Simulation summary

Ca₂MgVO₄ in #65; DFT (PBEsol) (remark: not the ground state); atomic volume: 11.6 Å3/atom
RbCd4P2Sb in R-3m; MACE-MPA-0 (machine-learned potential); atomic volume: 28.1 Å3/atom